Simulation summary

formula, space group, system, method, remark, ballistic conductance per unit width [G₀/nm], G_ballistic/A [×10¹⁵ S/m²], ratio of ballistic conductance per cross-sectional area to that of the bulk, electrical conductivity normalized to the bulk value for the same constant relaxation time
cubic Sc-Al compound ScAl, "Pm-3m, no. 221", "freestanding 3.1 nm (110) film, 13 atomic layers, 300 K, current along [1-10]", DFT-r2SCAN, not checked against measurements, 15.3, 0.382, 0.987, 0.831